Calculated properties

When Ga in bcc Mo at the Σ = 3 symmetric tilt boundary, GB plane (111), rotation axis [1-10] (one segregated atom for every 0.69 nm² of boundary) is calculated with DFT (PBEsol) (remark: the same calculation in r2SCAN missed its lab check), the segregation energy from a substitutional site in bulk Mo (negative if bound) (most stable site) is -0.48 eV.